Calculated properties

* SnPdLaGe (Cmcm): r²SCAN density ρ 7.72 g/cm³
* YAu2Ga2 (P4/nmm): r²SCAN Bader volume averaged over Y sites 16.7 Å³, Bader volume averaged over Au sites 25.1 Å³, Bader volume averaged over Ga sites 15.4 Å³
* AlCuNi2 (I4/mmm): r²SCAN Bader volume averaged over Ni sites 13.8 Å³, Bader volume averaged over Cu sites 11.7 Å³, Bader volume averaged over Al sites 5.6 Å³
* Ga6Fe6Tb (Immm): r²SCAN enthalpy of formation -0.28 eV per atom
* TiYKO4 (Pbcm): r²SCAN number of electrons in occupied 3p states per K atom 6.0, barycentre of the filled part of the K 3p band referenced to the valence band edge E_v -11.83 eV, number of electrons in occupied 4d states per Y atom 1.2, barycentre of the filled part of the Y 4d band referenced to the valence band edge E_v -2.16 eV, number of electrons in occupied 3d states per Ti atom 2.0, barycentre of the filled part of the Ti 3d band referenced to the valence band edge E_v -2.89 eV
* AlCu2Mg3 (Fd-3m): r²SCAN absorption cross section per unit volume of a small sphere in water from 400 to 700 nm 9.7 μm²/μm³, absorption cross section per unit volume of a small sphere in water from 700 to 1350 nm 2.2 μm²/μm³
* SrPbHg2F8 (I-4m2): r²SCAN calculated SOC-corrected minimum direct gap 3.35 eV
* Ga2Pd5YLa (P4/mmm): r²SCAN interband ε_2 at 0.5 eV 62, interband ε_2 at 0.75 eV 37, interband ε_2 at 1 eV 25, interband ε_2 at 1.25 eV 21, interband ε_2 at 1.5 eV 21, interband ε_2 at 2 eV 20
* NH4K5Zn4Sn5S17 (I-4m2): HSE06 calculated direct band gap 2.66 eV, calculated band gap with SOC 2.60 eV, calculated SOC-corrected minimum direct gap 2.66 eV
* IrPuMg2O8 (Cmmm): r²SCAN largest local spin moment inside an integration sphere 1.31 μB
* Ti3HfSb2 (Pmc21): r²SCAN Bader volume averaged over Hf sites 17.4 Å³, Bader volume averaged over Ti sites 13.5 Å³, Bader volume averaged over Sb sites 29.5 Å³
* MgCr2O10P2 (P1): HSE06 largest absolute integrated magnetization in any Cr atomic sphere 1.90 μB, largest absolute integrated magnetization in any O atomic sphere 0.47 μB
* NiGd3Si2 (Pnma): r²SCAN mean net atomic charge of Gd from Bader analysis 1.38 e, mean net atomic charge of Ni from Bader analysis -0.93 e, mean net atomic charge of Si from Bader analysis -1.61 e
* ScZrS2 (R3m): r²SCAN number of electrons in occupied 3d states per Sc atom 2.0, mean energy of the filled scandium 3d states measured from the Fermi level -3.60 eV, number of electrons in occupied 4d states per Zr atom 3.2, mean energy of the filled zirconium 4d states measured from the Fermi level -3.53 eV, number of electrons in occupied 3p states per S atom 4.6, mean energy of the filled sulfur 3p states measured from the Fermi level -5.77 eV
* BiSnHf (P4/nmm): r²SCAN+rVV10 unscreened intraband plasma energy 4.49 eV, unscreened plasma energy (minimum over polarisation directions) 2.87 eV, energy of the lowest-lying plasmon 14.59 eV, fraction of incident sunlight absorbed by an opaque specimen 48 %, T_lum (film thickness 10 nm) 22 %, width of the hyperbolic frequency range 0.00 eV
* Ga3NiCa (Cmcm): r²SCAN width of the hyperbolic frequency range 0.00 eV, mean ε2 over 800–2500 nm (interband only, no Drude term) 40
* TaAgTe4 (P-1): r²SCAN+rVV10 Bader volume averaged over Ag sites 21.3 Å³, Bader volume averaged over Ta sites 14.9 Å³, Bader volume averaged over Te sites 30.7 Å³
* VRb4F6 (R-3c): r²SCAN+U calculated band gap E_g 1.90 eV
* Ta2Se9 (P-1): r²SCAN+rVV10 average volume per atom 25.8 Å³/atom
* InPd3Ca2 (R-3m): r²SCAN interband ε_2 at 3 eV 6.8, interband ε_2 at 5 eV 5.9
* BaSrDyNbO6 (P-1): r²SCAN (remark: 4f levels left out) E_hull 13 meV atom⁻¹, density ρ 6.54 g/cm³
* NbHfSr2O6 (P4/mmm): r²SCAN magnitude of m_s(Nb) with SOC 0.25 μB
* BiNiO5As (P-1): r²SCAN+U enthalpy of formation -1.47 eV per atom
* C16H15N3O6 (P1): r²SCAN+SOC VB spin splitting 0.00 meV, spin-orbit-induced spin splitting in the conduction band 0.00 meV